We ran PET-OMAD-S (machine-learned potential) on GaInPSb(11-20) in R3m (6.4 Å slab) and found that its γ_surf is 0.4 J/m2.

In experiments on SiO2 (quartz, P3121), the mean surface energy is 0.78 J/m² (powder). We ran DFT-LDA on the (0001) surface of alpha-quartz SiO2 in P3221 (5.5 Å film) (remark: doubtful: it includes the strain energy of another functional's geometry) and found that its γ_surf is 2.6 J/m2.

We ran DFT (PBE) on wurtzite BN(10-10) (6.6 Å slab) (remark: doubtful: it includes the strain energy of another functional's geometry) and found that its γ_surf is -0.6 J/m2.

When the (111) surface of Mn in Fm-3m (18.2 Å film) is calculated with revPBE (remark: doubtful: it includes the strain energy of another functional's geometry), the γ_surf is 2.5 J/m2.

When a (010)-oriented surface of Rh2Cu3Al5 intermetallic in Cm (4.1 Å slab) is calculated with MACE-MPA-0 (machine-learned potential), the γ_surf is 1.4 J/m2.

We ran DFT-LDA on CuPt-ordered GaP0.5As0.5(11-20) in R3m (6.0 Å slab) (remark: doubtful: it includes the strain energy of another functional's geometry) and found that its γ_surf is 1.0 J/m2.

Experiment gives CNb (Fm-3m) a mean surface energy of 2.35 J/m². We ran DFT (PBEsol) on rock salt CNb(001) in Fm-3m (11.1 Å slab) and found that its γ_surf is 1.7 J/m2.

We ran DFT (PBE) on the (110) surface of TiRuNiAl in P4mm (8.7 Å film) and found that its γ_surf is 1.8 J/m2.

We ran PBE+D3(BJ) on the (110) surface of In2Si2O7 in C2/m (5.2 Å film) (remark: doubtful: it includes the strain energy of another functional's geometry) and found that its γ_surf is 1.1 J/m2.

We ran PET-OMat-S (machine-learned potential) on the (110) surface of MnFeNi2 in Pmmm (6.3 Å film) and found that its γ_surf is 2.0 J/m2.

When the (100) surface of MnP-type PdSi in Pnma (16.6 Å film) is calculated with DFT (PBEsol), the γ_surf is 1.8 J/m2.

Experiment gives TiO2 (rutile, P42/mnm) a mean surface energy of 2.2 J/m² (anhydrous surface). We ran Buckingham (force field) on the (100) surface of TiO2(B) in C2/m (17.3 Å film) and found that its γ_surf is 1.2 J/m2.